Simulation summary

WC run on HfMoP in P-62m finished: V/N = 15.4 Å³/atom